Crystal	Space group	Case	Method	Remark	Result
C transport along the coincidence interface of Cu(111) with SiO2(0001) (α-quartz, O-terminated)	-	coincidence-site match of 4:1 surface cells, θ = 0°, SiO2 strain 2.8%, 2.8%	r2SCAN	this method missed its lab check; an idealized interface	migration barrier of the interstitial C (along [-101]) 0.40 eV; migration barrier of the interstitial C (along [1-21]) 0.40 eV
amorphous Ga-Zn oxide (Ga:Zn = 2:1)	-	O atom (bonded to 3 Ga; 2.55 Å from the defect) at an O vacancy holding one H (charge -1; as H on metal; the missing O was bonded to 2 Ga and 1 Zn; nearest metals Zn at 1.8 Å, Ga at 1.8 Å, Ga at 2.4 Å, Ga at 3.0 Å and Ga at 3.2 Å)	r2SCAN	such values missed their lab check; a learned potential made the glass; it may ionize in a larger cell; metals trap two of the electrons	quadrupole coupling C_Q of ¹⁷O 4.09 MHz; field-gradient asymmetry η 0.79
MgZn7Se8	F-43m	interstitial Pd, an ordered alloy	HSE06	a lower state may be missing; less sure for a partly filled d or f shell; the host's gap may be too narrow; this method missed its lab check	transition level above valence band (+1/0) 0.82 eV; transition level below conduction band (+1/0) 1.68 eV
palladium interstitial in amorphous NbN	-	relaxation started from the biggest holes in the network, averaged over sites	PBEsol on r²SCAN geometries	not checked against measurements; a learned potential made the glass; the glass settled further at some sites	solution energy (against bulk Pd) 0.35 eV
F-terminated m-HfO2(-111) (18.3 F nm⁻²)	-	C atom (bonded to 3 H and Al; one of 2 alike) of intact adsorbed AlMe2Cl, 0.76 nm⁻² coverage	PBEsol ΔSCF on r²SCAN+rVV10 geometries	not checked against measurements; the surface is metastable, as it has a lower form; a bond of the surface opens	core-level C 1s binding-energy shift (relative to C bonded to 3 H and Al in gaseous AlMe2Cl) -1.08 eV
reaction MoH2Cp2* → MoH2(cyclo[CCHCHCHCH])(Cp)* + H* on Si-terminated tetragonal MoSi2(112) precovered with 4.8 I per nm²	-	slab cell with a surface area of 1.65 nm²	harmonic transition-state theory on r²SCAN+rVV10//rev-vdW-DF2	the same calculation in rev-vdW-DF2 missed its lab check on clean surfaces' barriers; the surface itself rearranges; the layer rearranges into a higher form than its reference, and a lower one may exist; may be too fast, as any rise to the separated fragments isn't counted	log10 of the forward rate constant in s⁻¹ (200 °C) 3.5; log10 of the forward rate constant in s⁻¹ (300 °C) 5.0; log10 of the forward rate constant in s⁻¹ (400 °C) 6.1
Rh segregated at the Σ5 (310)[001] symmetric tilt grain boundary in fcc Cu	-	most energetically favourable site, 1 impurity atom per 0.81 nm²	r2SCAN	-	shortest Rh-Cu distance from the solute 2.62 Å; Bader charge of the Rh solute -0.28 e; Voronoi volume of the Rh solute 14.3 Å³
hydroxylated anatase TiO2(001), with 4.7 terminal OH per nm²	-	surface O atom (bonded to Ti, and to Si of the adsorbate; accepting an H bond from O; 0.1 Å above the adsorbate-free surface's top heavy atom) beside the adsorbed product of the step O-H* + SiH2Cl2 → O-SiH2Cl* + HCl, coverage 0.78 per nm²	r²SCAN on r²SCAN+rVV10 geometries	the real surface's full reconstruction is left out; the product may have lower forms	Bader charge of O (ground state) -1.40 e; Bader charge of O (with the core hole, counting its charge) -0.84 e
wurtzite AlN	P63mc	pair made of Zr at the Al position and a N self-interstitial, charge -1, spin 1/2, about C1 symmetry, nucleus: Al with 4 N at 1.76 to 1.91 Å, 3.36 Å from the atom with the most spin	PBEsol on HSE06 geometries	this charge is never the stable one	quadrupole coupling eQVzz/h of ²⁷Al -8.22 MHz; net spin on the atom (in its Voronoi cell) 0.002 electrons
amorphous indium gallium zinc oxide with an atomic ratio of In:Ga:Zn = 1:4:1	-	O atom (neighbours Ga at 1.85 Å (which has 4 O), Ga at 1.87 Å (4 O), In at 2.28 Å (6 O); 2.49 Å from the defect) at an O vacancy (charge 0; the missing O was bonded to 2 Ga and 1 Zn; nearest metals Ga at 1.6 Å, Zn at 1.7 Å, Ga at 2.2 Å, Ga at 2.6 Å and In at 3.3 Å)	r²SCAN with half a core hole	such values missed their lab check; a learned potential made the glass	shift of the onset of the O K-edge absorption (relative to the same atom without the defect) -0.37 eV; shift of the centroid of the O K-edge absorption (relative to the same atom without the defect) -0.34 eV
ordinary Si-O bond near the interface of SiO2 with 4H-SiC(11-20)	-	0.2 Å into the 4H-SiC from interface 1, total charge 0, reaction: Si-O + H2O → Si-OH + H-O	RPBE	one path at one site in one model; may include a change elsewhere in the stack; the products have a lower arrangement; not checked against measurements	reverse barrier 1.47 eV; reaction energy (final less initial state) 2.08 eV
hexagonal La2O3	P-3m1	Sr on La's site, net spin 1 μB at charge 0 and 0 μB at charge -1	HISS + one-dimensional multiphonon theory with HSE06 coupling	the same atoms are lower as another defect; the host also self-traps holes; other routes probably dominate; such values missed their lab check badly, and real capture can be far faster	direct multiphonon capture cross-section at 300 K (hole capture at charge -1) 1.4e-14 cm²
β-Si3N4(0001) functionalized with NH2 at 6.0/nm² and NH at 6.0/nm²	-	band of the skeletal bend at CH bonded to two C and Ru (mixed with the antisymmetric Ru-C stretch of CH bonded to two C and Ru; the higher in wavenumber of 2 such; one mode per cell) at the reacting site after the step Ru(chd)(CO)3 → Ru(chd)(CO)2* + CO (chd = 1,3-cyclohexadiene), 1.5 nm² per periodic cell	rev-vdW-DF2	such values missed their lab check in r2SCAN+rVV10; the product may have lower forms	harmonic wavenumber 625 cm-1
the aqueous oxidation of the Si-H bond of SiH2(GeH3)-H (a cluster model of SiGe) by ClO⁻	-	3 further explicit waters, etchant at 1 mol/L, multistep oxidation	DLPNO-CCSD(T)/CBS//B3LYP-D4 plus ωB97M-V/SMD solvation	this method missed its lab check	Gibbs energy of the reactant complex relative to the separated reactants (25 °C) 31.6 kJ/mol; Gibbs energy of the first transition state relative to the separated reactants (Si-O forms, 25 °C) 49.6 kJ/mol; Gibbs energy of the intermediate relative to the separated reactants (adduct, 25 °C) 45.4 kJ/mol; Gibbs energy of the second transition state relative to the separated reactants (H-O forms, Si-H breaks and O-Cl breaks, 25 °C) 81.6 kJ/mol; Gibbs energy of the product complex relative to the separated reactants (25 °C) -374.8 kJ/mol
Pb on W's site in free-standing monolayer 2H-WSe2	-	-	HSE06	not checked against measurements	formation energy when neutral (from fcc Pb and bcc W) 5.75 eV
zinc on the hafnium site near the interface of a-HfO2 on a-InGaZn4O7	-	1.9 Å from interface 2 into the amorphous HfO2 layer, 8 O neighbours, Fermi level at the valence-band maximum of amorphous InGaZn4O7, elemental references hcp Zn and hcp Hf	HISS	one site in one model; a charge may be bound only by the small cell; a hybrid's energy for a metal is a doubtful reference; not checked against measurements	formation energy (charge -1) 12.17 eV
4H-SiC	P63mc	Ge on Si's site next to Mg on Si's site, on the hexagonal site of Si and the quasi-cubic site of Si, net spin 2 μB at charge 0 and 1 μB at charge -1	HSE06	the pair isn't bound at some charges; the carrier changes its orbital on the way; from an extrapolated curve; such barriers missed their lab check, and real ones can be far lower	classical capture barrier from the configuration-coordinate curves (hole capture at charge -1) 0.14 eV
fluorinated rutile SnO2(110) surface with F coverage of 9.3 nm⁻²	-	top Sn atom (originally bonded to 5 O and 1 F) carrying 3 SCH3 (the surface has 3 F fewer), 1.29 nm² slab cell	r²SCAN+rVV10	a state may be metastable; sensitive to the slab's thickness	Bader charge of the Sn atom 1.88 e; total Bader charge of the ligands -0.75 e; outward displacement of the Sn atom 2.00 Å; length of the Sn atom's shortest bond to the surface 2.11 Å; number of the Sn atom's remaining bonds to the surface 2
the gas-phase oxidative addition IrCl(CO)2 + CH4 → IrH(CH3)Cl(CO)2	-	-	ωB97M-V//ωB97X-D3(BJ)	this method missed its lab check on activation energies	activation enthalpy at 298 K (from separated reactants, singlet path) 30.2 kJ/mol
alpha-Al2O3	-	Os at the Al position, minimum-energy configuration at every charge state	r2SCAN	not checked against measurements	relaxation volume (charge -1, Fermi level at the valence band top) 9.1 Å³; relaxation volume (charge -1, Fermi level at the conduction band bottom) 1.1 Å³; slope of the formation energy with tensile biaxial strain in the (001) plane (charge -1, Fermi level at the valence band top) -314 meV/%; slope of the formation energy with tensile strain under uniaxial stress along [100] (charge -1, Fermi level at the valence band top) -111 meV/%
the gas-phase abstraction SiH3N(CH3)2 + O → SiH3N(CH2)(CH3) + OH	-	-	CCSD(T)//ωB97X-D3(BJ)	the same calculation in ωB97M-V missed its lab check on activation energies	activation enthalpy at 298 K (from separated reactants, triplet path) 10.1 kJ/mol
initially clean Mo(100) with 2.5 S atoms added per nm²	-	recoil ejection of Mo from the surface, surface-normal outward recoil, E_r = 7.046 eV, Mo with 9 Mo-Mo / 1 Mo-S bonds to the surface, 0.98 Å below the topmost atom, lateral cell 0.79 nm², 0 K, one trajectory	r²SCAN molecular dynamics	-	kinetic energy of the Mo along the normal (at 162.98 fs) 0.72 eV; kinetic energy of the Mo along the normal (at 209.69 fs) 0.51 eV; kinetic energy of the Mo along the normal (at 260.65 fs) 0.40 eV
HfZrO4	Pc	W on Hf's site next to interstitial O, polar orthorhombic phase, Hf and Zr in alternate (001) planes, charge -2, spin 1, about C1 symmetry	PBEsol on HSE06 geometries	-	net spin on all the Hf atoms 0.04 electrons; net spin on all the O atoms 0.47 electrons; net spin on all the W atoms 1.40 electrons; net spin on all the Zr atoms 0.09 electrons
beta-Ga2O3	C2/m	pair made of C at the O position and N at the O position, charge +1, at a 3-fold site of O, C1 symmetry, local vibrational mode: the 2nd highest of 2	r2SCAN	its lab check passed, but had no case like this; may lie within the host's longitudinal optical band	isotope shift of the harmonic wavenumber (¹⁵N in place of ¹⁴N at the defect's N) -5.6 cm-1